Calculated properties

According to HSE06 hybrid DFT, Zr₂NbMn₂ (Immm) has a bulk modulus of 156 GPa.